We ran r²SCAN on Na3Zn2PtO6 (C2/m) and found that its abs(m_spin) on Pt (SOC) is 0.21 μB and its total spin mag. moment incl. SO coupling is 0.78 μB per formula unit.
When C7H14Br2O3 (Pmn2_1, orthorhombic) is calculated with r²SCAN+rVV10, the number of electrons in occupied 2p states per C atom is 2.8, the occupied C 2p band center relative to the valence band maximum is -4.46 eV, the number of electrons in occupied 1s states per H atom is 0.7, the occupied H 1s band center relative to the valence band maximum is -4.57 eV, the number of electrons in occupied 2p states per O atom is 4.5 and the occupied O 2p band center relative to the valence band maximum is -3.12 eV.
We ran r²SCAN + spin-orbit coupling on C8H7N3O3S (P-1, triclinic) and found that its spin splitting ΔEVB is 0.00 meV, its valence-band spin-splitting coefficient α is 0.00 eV Å, its spin-orbit-induced spin splitting in the conduction band is 0.00 meV and its CB spin-splitting coefficient α is 0.00 eV Å.
We ran r²SCAN on V2Ru3Ir (P2/m, monoclinic) and found that its NN V–Ru separation is 2.52 Å and its NN V–Ir separation is 2.58 Å.
We ran r²SCAN on Nb3Mo4 (R-3, rhombohedral) and found that its resistivity–mean free path product along the worst axis is 7.47 ×10⁻¹⁶ Ω m².
When KPaUO6 (Imma, orthorhombic) is calculated with r²SCAN, the EFG tensor eigenvalue Vzz for K is -1.24 ×10²¹ V/m², the potassium electric field gradient (EFG) asymmetry parameter is 0.70, the K quadrupolar coupling constant CQ (absolute value) is 1.81 MHz, the max. NQR freq. (K) is 0.977 MHz, the EFG tensor eigenvalue Vzz for Pa is -18.1 ×10²¹ V/m² and the protactinium electric field gradient (EFG) asymmetry parameter is 0.40.
We ran r²SCAN on La8RhIrPt2 (P2/m) and found that its number of electrons in occupied 5d states per Ir atom is 7.9, its barycentre of the filled part of the Ir 5d band referenced to the Fermi energy is -2.98 eV, its number of electrons in occupied 5d states per Pt atom is 8.8 and its barycentre of the filled part of the Pt 5d band referenced to the Fermi energy is -3.93 eV.
When Ti4AgGa5 (P4/mmm, tetragonal) is calculated with r²SCAN, the EFG tensor eigenvalue Vzz for Ag is 2.41 ×10²¹ V/m² and the silver electric field gradient (EFG) asymmetry parameter is 0.00.
When TlInP2S6 (P-1, triclinic) is calculated with r²SCAN+rVV10, the ΔE(VB1–VB2) is 0.10 eV.
We ran r²SCAN+rVV10 on ZnIn2S4 (P6_3mc, hexagonal) and found that its formation energy per atom is -0.8 eV per atom.
When MoCr (Pm-3m, cubic) is calculated with r²SCAN, the magnetic moment per atom is 0.1 μ_B/atom.
We ran r²SCAN+rVV10 on RaAgBr3 (C2/m) and found that its calculated band gap Eg is 3.1 eV.
When Rb4LiPa3Te8 (R-3m) is calculated with r²SCAN+rVV10, the mean Bader effective charge QB of Rb is 0.77 e, the mean Bader effective charge QB of Li is 0.91 e, the mean Bader effective charge QB of Pa is 1.87 e and the mean Bader effective charge QB of Te is -1.20 e.
We ran r²SCAN+rVV10 on MgTe (R-3m, rhombohedral) and found that its B0 is 20 GPa.
We ran r²SCAN on La2Ru2Ga2B (C2/m, monoclinic) and found that its average interband dielectric loss factor ε″ over the 800–2500 nm band is 28.
When ScPt2Cu (Pmmm) is calculated with r²SCAN, the reflectivity (450 nm) is 49 %, the reflectivity (550 nm) is 55 %, the reflectivity (633 nm) is 58 % and the reflectivity (650 nm) is 59 %.